Computed values

With optB88-vdW, we obtain for orthorhombic AlCuMg (space group Imma, No. 74) a density of electronic states g(E) within roughly 0.2 eV on either side of the Fermi level of 0.249 states/eV per atom.
With DFT (PBEsol), we obtain for orthorhombic CdMg₂Ni₃Zn₂ (space group Immm, No. 71) (with the lattice vectors of Mg₂CdPd₃Zn₂) a density of electronic states g(E) within roughly 0.2 eV on either side of the Fermi level of 0.408 states/eV per atom.